Simulation summary

r²SCAN shifted to the HSE06 gap run on Sn2Cd2K3Cs [Pm, monoclinic] finished: index of refraction at 589 nm for light polarized 23° from the c-axis = 2.88, index of refraction along b at a wavelength of 589 nm = 3.93, n (λ = 589 nm, E at 38° to a) = 4.45
r2SCAN run on La2Ir4GaAs3 [P-4m2] finished: imaginary dielectric function ε2 (interband only) at 0.5 eV = 35, imaginary dielectric function ε2 (interband only) at 0.75 eV = 31, imaginary dielectric function ε2 (interband only) at 1 eV = 23, imaginary dielectric function ε2 (interband only) at 1.25 eV = 22, imaginary dielectric function ε2 (interband only) at 1.5 eV = 18, imaginary dielectric function ε2 (interband only) at 2 eV = 15
r2SCAN run on IrRhGe2 [Pmn21, orthorhombic] finished: average interband ε₂ between 800 and 2500 nm = 11
r2SCAN run on Au2CuLa [C2/c, monoclinic] finished: mean Bader basin volume V_Bader of La = 21.3 Å³, mean Bader basin volume V_Bader of Cu = 14.7 Å³, mean Bader basin volume V_Bader of Au = 23.6 Å³
r2SCAN run on Sn5Cu6Y3 [Immm, orthorhombic] finished: bulk resistivity times mean free path along the axis where the product is largest = 43.8 ×10⁻¹⁶ Ω m²
r2SCAN run on NiLa [Cmcm, orthorhombic] finished: optical reflectivity R at 450 nm = 53 %, optical reflectivity R at 550 nm = 58 %, optical reflectivity R at 633 nm = 59 %, optical reflectivity R at 650 nm = 59 %
r2SCAN run on AuScY2O [P4/mmm, tetragonal] finished: imaginary dielectric function ε2 (interband only) at 3 eV = 7.4, imaginary dielectric function ε2 (interband only) at 5 eV = 6.2
r2SCAN run on Sn6In5 [C2/m, monoclinic] finished: small-sphere absorption in water over the 400–700 nm range = 6.6 μm²/μm³, small-sphere absorption in water over the 700–1350 nm range = 1.9 μm²/μm³
r2SCAN run on MoAs2 [C2/m, monoclinic] finished: free-carrier plasma energy without interband screening = 2.79 eV, minimum Drude plasma frequency over polarization directions = 1.93 eV, lowest-energy plasmon = 22.15 eV, opaque-surface solar absorptance α_sol = 52 %, VLT (10 nm film) = 24 %, hyperbolic spectral bandwidth Δ(ħω) = 0.00 eV
r²SCAN+U run on URa2O4 [Pbam, orthorhombic] finished: formation energy = -3.15 eV atom⁻¹
r2SCAN run on Al3ZnY3 [C2/m, monoclinic] finished: μ0M = 0.051 T, DOS spin polarization at EF = 25 %
r2SCAN run on Sc6SbAs2Se3 [C2/m, monoclinic] finished: bulk modulus K = 82 GPa